DFT results

When a Ga atom (bonded to 5 O; 3.43 Å from the defect) at an O vacancy holding two H (charge 0; as two H on metals; the missing O was bonded to 2 In and 2 Zn; nearest metals Zn at 1.8 Å, Zn at 2.0 Å, In at 2.2 Å, Ga at 3.4 Å and Ga at 3.5 Å) in amorphous InGaZnO₄ cooled from the melt at 270 K/ps is calculated with DFT (r2SCAN) (remark: not checked against measurements; a learned potential made the glass; includes a lasting rearrangement of the glass; with the core hole its sign may differ), the initial-state Ga 1s binding-energy shift (relative to its element's mean in the defect-free film) is -0.37 eV and the initial-state Ga 1s binding-energy shift (relative to the same atom without the defect) is -0.10 eV.